First-principles data

At the DSH level, Cd2HfTiO6 (R3) (-3% uniaxial strain along [0001]) shows a computed E_gap of 5.51 eV.